{"compound": "PdCo2Si6", "space_group": "P-3m1", "system": "(10-11) surface, 12.4 Å film", "method": "DFT (PBE)", "electron work function [eV]": 4.9}
{"compound": "NaCl-type yttrium monoantimonide (110)", "system": "13.0 Å thick layer", "method": "optB88-vdW", "electron work function [eV]": 3.8}
{"compound": "PbSnSb2", "space_group": "R3m", "system": "(11-20) surface, 6.2 Å film", "method": "DFT (PBE)", "electron work function [eV]": 4.1}
{"compound": "WMoSi₄ (010)", "space_group": "Pmmn", "system": "7.9 Å thick layer", "method": "DFT (PBE)", "electron work function [eV]": 4.5}